Simulation summary

Formula, Space group, System, Functional, Remark, Enthalpy of formation [eV atom⁻¹], observed
ZrRuBi, "P-62m, #189", -, PBEsol, -, -0.1, -
RuAl2B6, "R-3m, #166", "R-3m configuration, 58% heteroatomic pairs", r2SCAN, -, 0.0, -
Ta2NbC3, Amm2, -, PBEsol, -, -0.2, -
PtCoNi2Si4, "Pm, #6", -, PBE, -, -0.6, -
Ga7P2As5, "R3m, #160", -, SevenNet-l3i5 (machine-learned potential), -, -0.4, -
TiNbS3Te, "P3m1, #156", -, PBE, doubtful: it includes the strain energy of another functional's geometry, -1.0, -
HfZr6CN6, "Cm, #8", -, LDA, -, -2.0, -
BiNbO4, "Pmn21, #31", -, PBE, -, -2.1, -
Mn6RuPd, "P-6m2, #187", -, MACE-MPA-0 (machine-learned potential), -, 0.0, -
Ga4C, "R-3m, #166", -, PBEsol, doubtful: it includes the strain energy of another functional's geometry, 0.3, -
theophrastite (H2NiO2), -, starting from the P-3m1 structure, rev-vdW-DF2, -, -0.9, "formation enthalpy = -128.6 kcal/mol (C6 type, 298 K)"
GaAl6, "C2/m, #12", -, PET-OMat-S (machine-learned potential), -, 0.0, -
spinel CdAl2S4, -, -, WC, -, -1.0, -
Hf2CN, "Fd-3m, #227", -, LDA, doubtful: it includes the strain energy of another functional's geometry, -1.8, -
ScSbSeTe2, -, isolated sheet, optB88-vdW, -, -0.7, -
Ru2PtNi, "Pmmm, #47", -, revTPSS, doubtful: it includes the strain energy of another functional's geometry, 0.1, -
ordered Ta0.25Nb0.75N, "P-6m2, #187", -, LDA, -, -1.8, -
NbReSe4, "P-6m2, #187", -, r²SCAN+rVV10, doubtful: it includes the strain energy of another functional's geometry, -0.6, -
GdIr4Cu2Zn6, "Immm, #71", -, PBE+U, -, -0.3, -
VHfS4, P2/m, -, PBE, doubtful: it includes the strain energy of another functional's geometry, -1.2, -
K3SbS4, "I-43m, #217", -, PBEsol, -, -0.9, -
ordered InP0.5As0.5, "P-4m2, #115", -, rSCAN, -, -0.4, -
cubic perovskite BaMoO3, "Pm-3m, #221", -, r2SCAN, -, -2.7, formation enthalpy = -1234 kJ/mol
Fe2Co2PtNi, "P4mm, #99", -, SCAN, doubtful: it includes the strain energy of another functional's geometry, -0.2, -